Computed values

We ran harmonic transition-state theory on optB88-vdW//rev-vdW-DF2 on the reaction Al(N(CH3)2)(iPr-amd)* → Al(iPr-amd)* + N(CH3)2* on Al-terminated NiAl(100) (iPr-amd: N,N'-diisopropylacetamidinate) (remark: the same calculation in rev-vdW-DF2 missed its lab check on barriers) and found that its log10 of the forward rate constant in s⁻¹ (200 °C) is 2.7, its log10 of the forward rate constant in s⁻¹ (300 °C) is 4.3, its log10 of the forward rate constant in s⁻¹ (400 °C) is 5.5 and its log10 of the backward rate constant in s⁻¹ (300 °C, per site at unit coverages) is 2.6.
We ran harmonic transition-state theory on rev-vdW-DF2 on transfer of the cyclic CCHCHCHCH ligand from adsorbed Ir(cyclo[CCHCHCHCH])(CH2CHCHCH2) to the Ir(100) surface, giving Ir(CH2CHCHCH2)* and cyclo[CCHCHCHCH]* (remark: this method missed its lab check on barriers; an adsorbate's ring lies on the surface, and has nearly left its metal) and found that its log10 of the forward rate constant in s⁻¹ (200 °C) is 5.3, its log10 of the forward rate constant in s⁻¹ (300 °C) is 6.5 and its log10 of the forward rate constant in s⁻¹ (400 °C) is 7.5.
When the reaction Ru(chd)(CO)3* + O* → Ru(cyclo[CH2CHCHCHCHCH])(CO)3* + OH* on Ru(10-15) (chd: 1,3-cyclohexadiene) is calculated with harmonic transition-state theory on RPBE//rev-vdW-DF2 (remark: the barrier may be far too high, as the path may not begin at the reactant's lowest pose), the log10 of the forward rate constant in s⁻¹ (200 °C, per site at unit coverages) is -7.8, the log10 of the forward rate constant in s⁻¹ (300 °C, per site at unit coverages) is -4.3 and the log10 of the forward rate constant in s⁻¹ (400 °C, per site at unit coverages) is -1.9.
We ran harmonic transition-state theory on RPBE//rev-vdW-DF2 on the Al(CH3CH(CH2)CH3)3Br* → Al(CH3CH(CH2)CH3)3* + Br* step on Al-terminated ZrAl3(110) in the D0₂₃ (tI16) structure (remark: no saddle was found on the path; a reactant or product has no intact minimum) and found that its log10 of the forward rate constant in s⁻¹ (200 °C) is 13.0, its log10 of the forward rate constant in s⁻¹ (300 °C) is 13.1 and its log10 of the forward rate constant in s⁻¹ (400 °C) is 13.1.
We ran harmonic transition-state theory on RPBE//rev-vdW-DF2 on the surface reaction RhCl(PF3)2(ads) + BH2(ads) → Rh(PF3)2(ads) + BH2Cl(ads) on Rh(100) (remark: a bond is so stretched that an adsorbate may be little more than its pieces; only an estimate, as no saddle converged; further bonds break past the saddle) and found that its log10 of the forward rate constant in s⁻¹ (200 °C, per site at unit coverages) is -0.1, its log10 of the forward rate constant in s⁻¹ (300 °C, per site at unit coverages) is 2.1 and its log10 of the forward rate constant in s⁻¹ (400 °C, per site at unit coverages) is 3.7.
We ran harmonic transition-state theory on rev-vdW-DF2 on the reaction (CH3)2NNH2* → CH3N(CH2)NH2* + H* on Mo(110) precovered with 2.3 (EtCp) per nm² (1.75 nm² cell) (remark: this method missed its lab check on clean surfaces' barriers; may be too fast, as any rise to the separated fragments isn't counted) and found that its log10 of the forward rate constant in s⁻¹ (200 °C) is 5.4, its log10 of the forward rate constant in s⁻¹ (300 °C) is 6.6 and its log10 of the forward rate constant in s⁻¹ (400 °C) is 7.4.
When the reaction Si3H8* → SiH3SiH2* + SiH3* on Si-terminated tetragonal MoSi2(112) precovered with 9.7 CO per nm² (1.24 nm² cell) is calculated with harmonic transition-state theory on optB88-vdW//rev-vdW-DF2 (remark: the same calculation in rev-vdW-DF2 missed its lab check on clean surfaces' barriers; the surface itself rearranges; the layer rearranges into a lower form than its reference; the layer has a lower arrangement that the search missed; counts from the reactant's rearranged layer; may include a further rebuilding of the surface; only an estimate, as no saddle converged), the log10 of the forward rate constant in s⁻¹ (200 °C) is -15.7, the log10 of the forward rate constant in s⁻¹ (300 °C) is -10.4 and the log10 of the forward rate constant in s⁻¹ (400 °C) is -6.7.